| Crystal | System | Method | Remark | Result |
|---|---|---|---|---|
| formation of CHOH* and O* from HCOOH* on the Ir(111) slab with EtCp preadsorbed at a surface density of 1.2 nm⁻² | 1.61 nm² cell | r2SCAN+rVV10//rev-vdW-DF2 | the same calculation in rev-vdW-DF2 missed its lab check on clean surfaces' barriers | ETS − EIS, with the adsorbed reactant as initial state 0.76 eV; Ea of the reverse step, with the products adsorbed apart as the reference 0.61 eV |
| formation of OOH* and H* from H₂O₂* on the Rh(111) slab with EtCp preadsorbed at a surface density of 1.9 nm⁻² | 1.57 nm² cell | r2SCAN+rVV10//rev-vdW-DF2 | the same calculation in rev-vdW-DF2 missed its lab check on clean surfaces' barriers; the slab's lower magnetic state isn't used; a reactant or product has no intact minimum | ETS − EIS, with the adsorbed reactant as initial state 0.53 eV |
| reaction Ru(C6H6)(chd)* → Ru(cyclo[CH2CHCHCHCHCH])(C6H6)* + H* on Ru(10-11) | chd: 1,3-cyclohexadiene | RPBE//rev-vdW-DF2 | - | ETS − EIS, with the adsorbed reactant as initial state 1.04 eV; saddle-point energy with respect to the gaseous reactant 0.90 eV |
| reaction MoCp2Cl2* → MoCp2Cl* + Cl* on Mo(110) precovered with 1.7 (Cp) per nm² | 1.75 nm² cell | RPBE//rev-vdW-DF2 | an adsorbed state may be short-lived; the path may rise further; only an estimate, as no saddle converged; further bonds break past the saddle | ETS − EIS, with the adsorbed reactant as initial state 0.58 eV |